formula & space group & theory & computed G0W0 band gap without excitonic effects [eV] \\
\hline
monoclinic indium germanate & - & G0W0@r2SCAN, before the exciton & 4.57 \\
ZrCaGeO5 & P-1 & G0W0@r2SCAN, before the exciton & 6.44 \\
Ga2BaSiSe6 & P1 & G0W0@r2SCAN, before the exciton & 3.70 \\
GaSI & Pca2_1 & G0W0@r2SCAN, before the exciton & 3.80 \\
In4BaSe7 & Pmn2_1 & G0W0@r2SCAN, before the exciton & 2.60 \\
Mo3Cs2O10 & C2/c & G0W0@r2SCAN, before the exciton & 5.92 \\
Li3TaO4 (lithium orthotantalate) & P2/c & G0W0@r2SCAN, before the exciton & 7.31 \\
ZnGaAlO4 & Imma & G0W0@r2SCAN, before the exciton & 5.97 \\
YCs3F6 & I4/mmm & G0W0@r2SCAN, before the exciton & 9.37 \\
SnGeO4 & P-421m & G0W0@r2SCAN, before the exciton & 3.55 \\
wolframite indium tantalate & - & G0W0@r2SCAN, before the exciton & 5.73 \\
Hf15SiO32 & P1 & G0W0@r2SCAN, before the exciton & 6.35 \\
CaGe2O5 & Pbam & G0W0@r2SCAN, before the exciton & 5.72 \\
Ba3SiO5 (tribarium silicate) & I4/mcm & G0W0@r2SCAN, before the exciton & 5.76 \\
calcium metagermanate wollastonite & - & G0W0@r2SCAN, before the exciton & 6.58 \\
KScP2O7 & P21/c & G0W0@r2SCAN, before the exciton & 8.61 \\
Sr2TeF2 & P-3m1 & G0W0@r2SCAN, before the exciton & 3.56 \\